First-principles data

Q: What does r2SCAN+U+rVV10 give for AgVBr4 (C2/c)?
A: The electric field gradient Vzz at Ag is -6.47 ×10²¹ V/m², the Ag-site field-gradient asymmetry parameter is 0.40, the electric field gradient Vzz at V is -8.47 ×10²¹ V/m², the V-site field-gradient asymmetry parameter is 0.01, the magnitude of e²qQ/h at the V site is 10.7 MHz and the highest V NQR frequency is 2.28 MHz.

Task: estimate the r2SCAN result for Bi4MgO28P8 (P1).
Answer: n(O 2p) per atom summed over filled states 5.0 and EF-referenced center of mass of the occupied O 2p partial DOS -3.32 eV

Task: estimate the r2SCAN result for Gd3MnGaS7 (gadolinium manganese gallium sulfide) (P63).
Answer: ΔE_hull 1 meV atom⁻¹, energy of cohesion 5.08 eV atom⁻¹ and crystal density 5.36 g/cm^3

Task: estimate the r2SCAN result for the Ti-Co-Sn compound TiCoSn (Pnma).
Answer: magnitude of e²qQ/h at the Co site 22.9 MHz, highest Co NQR frequency 4.71 MHz, electric field gradient Vzz at Sn 7.60 ×10²¹ V/m² and Sn-site field-gradient asymmetry parameter 0.12

Task: estimate the r2SCAN result for the Sr-Ca compound Sr8Ca3 (C2/m).
Answer: Drude plasma energy ħΩ_p 2.95 eV, rms band velocity at the Fermi level 4.47 ×10⁵ m/s, λ × ρ0 28.1 ×10⁻¹⁶ Ω m², lowest plasma frequency ωp 2.84 eV, maximum plasma energy ħω_p 3.07 eV and resistivity–mean free path product along the best axis 26.5 ×10⁻¹⁶ Ω m²

Task: estimate the r2SCAN result for the Ni-Ir-Cu compound Ni6IrCu2 (C2/m).
Answer: D(EF) 1.09 per eV per atom

Q: What does r2SCAN give for La5Cu2Sb (lanthanum copper antimonide) (I4/mcm)?
A: The magnitude of e²qQ/h at the Sb site is 115 MHz and the highest Sb NQR frequency is 34.5 MHz.

Q: What does HSE06 give for La2O5Se (Pc)?
A: The theoretical energy band gap is 5.0 eV.

Q: What does r2SCAN give for the V-Pd-Au compound VPd2Au6 (C2/m)?
A: The Bader partial charge averaged over V sites is 1.31 e, the Bader partial charge averaged over Pd sites is -0.08 e and the Bader partial charge averaged over Au sites is -0.19 e.

Q: What does r2SCAN give for the Mg-Zn-Ga compound Mg6ZnGa (Amm2)?
A: The number of interstitial electrons per formula unit is 2.56.

Task: estimate the r2SCAN result for the Y-Pd-Au compound YPdAu (I4mm).
Answer: E_f -0.9 eV atom⁻¹

Task: estimate the r2SCAN result for La2Pt6Sb (C2/m).
Answer: elastic constant C44 33.1 GPa, elastic constant C55 42.1 GPa, elastic constant C66 52.4 GPa, elastic constant C15 4.7 GPa, elastic constant C25 -10.2 GPa and elastic constant C35 11.2 GPa